Compound; Symmetry; Case; Method; Remark; True shear stress at a shear strain of 14% [GPa]; True shear stress at a shear strain of 17.5% [GPa]; True shear stress at a shear strain of 21% [GPa]; True shear stress at a shear strain of 24.5% [GPa]
TiN; Fm3̄m; constant hydrostatic P = −2 GPa, (110)[11̄0] shear, other σ_ij relaxed, stress and strain referenced to the state under P alone; r²SCAN; past the first instability in r2SCAN; 26.7; 28.9; 29.2; 28.4